Computed values

[HSE06] gasparite-(La) (LaAsO₄): computed smallest direct gap = 6.51 eV, mass density = 5.53 g cm⁻³, formation energy ΔEcp relative to the most competing phases = -168 meV/atom
[HSE06] Sb4TeSe5 in P21/c: computed smallest direct gap = 1.45 eV, computed E_gap with SO coupling = 1.26 eV
[HSE06] Mg4Ti3O10 in I41/a: computed smallest direct gap = 4.85 eV, mass density = 3.55 g cm⁻³, formation energy ΔEcp relative to the most competing phases = 49 meV/atom
[HSE06] B₃ON₂F in #19: computed smallest direct gap = 6.00 eV
[HSE06] UAgCs₂Br₆ in #87: computed smallest direct gap = 2.60 eV, computed E_gap with SO coupling = 2.35 eV
[r2SCAN+U] LiMgCr3VO8 in R3m: computed smallest direct gap = 1.28 eV
[HSE06] Sr₂NCl in #166: computed smallest direct gap = 2.88 eV
[HSE06] TlIn(BO3)2 in R32: computed smallest direct gap = 3.65 eV, computed E_gap with SO coupling = 3.05 eV, mass density = 6.62 g cm⁻³, formation energy ΔEcp relative to the most competing phases = 1 meV/atom
[HSE06] ilmenite-type TiMgO₃: computed smallest direct gap = 5.33 eV; vs observed: band gap 3.7 eV (geikielite)
[HSE06] ordered Hf₀.₅Zr₀.₅NI₀.₅Br₀.₅ in #3: computed smallest direct gap = 2.94 eV
[r2SCAN+rVV10] SnTe in #62: computed smallest direct gap = 0.76 eV; vs observed: SnTe (Fm-3m): band gap 0.18 eV
[HSE06] MgGd₂GeO₆ in #14: computed smallest direct gap = 6.62 eV